Computed values

With r²SCAN+rVV10, we obtain for rhombohedral K₄HgP₂ in R-3m an electron occupation of the 3p subshell per potassium atom of 6.0, an occupied K 3p band center relative to the valence band maximum of -14.42 eV, an electron occupation of the 5d subshell per mercury atom of 9.9, an occupied Hg 5d band center relative to the valence band maximum of -7.08 eV, an electron occupation of the 3p subshell per phosphorus atom of 4.6 and an occupied P 3p band center relative to the valence band maximum of -0.88 eV. With r2SCAN, we obtain for orthorhombic La₂GeN in Cmcm an electron occupation of the 4p subshell per germanium atom of 2.7, a centre of gravity of the occupied Ge 4p states with respect to the Fermi energy of -2.52 eV, an electron occupation of the 2p subshell per nitrogen atom of 3.9 and a centre of gravity of the occupied N 2p states with respect to the Fermi energy of -2.75 eV.